The Zn–Zr complex (ZnIn–ZrIn) in cubic indium oxide (charge +1, spin 1/2, on the In site with 6 O at a mean 2.19 Å and the In site with 6 O at a mean 2.19 Å, about C1 symmetry, nucleus: In with 6 O at 2.12 to 2.26 Å, 2.26 Å from the atom with the most spin) was studied in r²SCAN on HSE06 geometries, where its C_Q(¹¹⁵In) equals 153 MHz and its atomic spin population (Voronoi partitioning) equals -0.006 electrons. Within DD-PBE0 on HSE06 geometries, the In–In complex (InSn–InSn) in rutile tin dioxide (charge -1, spin 1/2, about Cs symmetry, nucleus: In with 6 O at 2.06 to 2.21 Å, part of the defect, 2.21 Å from the atom with the most spin) is found to have a C_Q(¹¹⁵In) of -108 MHz and an atomic spin population (Voronoi partitioning) of -0.004 electrons. Within hybrid DFT (HSE06), the In–N complex (InHf–NO) in baddeleyite-type hafnium oxide (charge -1, spin 1/2, on the O site with 3 Hf at a mean 2.08 Å, about C1 symmetry, nucleus: In with 1 N at 2.11 Å and 5 O at 2.11 to 2.26 Å, part of the defect, 2.11 Å from the atom with the most spin) (remark: this charge is never the stable one) is found to have a C_Q(¹¹⁵In) of -184 MHz, an asymmetry parameter of the electric-field-gradient (EFG) tensor of 0.34, an atomic spin population (Voronoi partitioning) of -0.001 electrons, a s contribution to the site's PAW-sphere spin magnetisation of -0.008 electrons, an integrated p spin density inside the atomic PAW sphere of -0.005 electrons and a d-orbital spin population in the atom's PAW sphere of 0.004 electrons. Within r²SCAN on HSE06 geometries, Mg on Zn's site next to W on In's site in InGaZnO4 (P2/m) (Ga and Zn ordered in rows, charge +2, spin 1/2, on the In site with 6 O at a mean 2.19 Å, about C1 symmetry, nucleus: In with 6 O at 2.13 to 2.29 Å, 3.35 Å from the atom with the most spin, mean of 2 alike) (remark: sensitive to the k-mesh) is found to have a C_Q(¹¹⁵In) of 157 MHz and an atomic spin population (Voronoi partitioning) of 0.018 electrons.